Calculated properties

Crystal & Space group & Method & net magnetic moment μ [Bohr magnetons per atom] \\
\hline
Rb$_8$O$_5$ & #12 & r2SCAN+rVV10 & 0.00 \\
BaCu2(AsO4)2 & P21/c & r2SCAN meta-GGA & 0.00 \\
K2PuCl6 & P-1 & r2SCAN+rVV10 & 0.44 \\
PtRb$_5$O$_2$Se & #123 & r2SCAN+rVV10 & 0.00 \\
V$_3$RuS$_6$ & #182 & r2SCAN meta-GGA & 0.00 \\
Sn$_3$InLa$_{12}$ & #123 & r2SCAN meta-GGA & 0.21 \\
Ca2FePt4Ge3 & P-4m2 & r2SCAN meta-GGA & 0.28 \\
Al$_2$YLa & #38 & r2SCAN meta-GGA & 0.08 \\
NpSrBa$_2$O$_6$ & #14 & r2SCAN meta-GGA & 0.00 \\
BaRuB$_2$O$_6$ & #167 & r2SCAN meta-GGA & 0.00 \\
SnZn$_2$Ti$_2$ & #65 & r2SCAN meta-GGA & 0.00 \\
Rh$_4$RbO$_8$ & #12 & r2SCAN meta-GGA & 0.00 \\
K2Pd2USe4 & C2/m & r2SCAN+rVV10 & 0.00 \\
AmSiBO$_5$ & #144 & r2SCAN meta-GGA & 0.75 \\
Ag2PbAlF8 & P-1 & r2SCAN meta-GGA & 0.08 \\
AcNiF6 & C2/m & r2SCAN+U & 0.12 \\